DFT results

r2SCAN meta-GGA gives the (010) surface of Sc7Co2S2 (Imm2) (13.5 Å film) a vacuum work function of 3.83 eV.